Calculated properties

With r2SCAN, we obtain for CdBeSi2As4 (I-4, no. 82) a max. EO coefficient rij of 2.39 pm/V, a maximum electro-optic figure of merit n³r of 83.5 pm/V and a maximum electro-optic figure of merit n³r/ε (ε along the field) of 6.76 pm/V.